Simulation summary

1. rhombohedral GeSb2Te4 (space group R3m), two-dimensional (2D) nanosheet, 1 layer: HSE06 calculated band gap 0.65 eV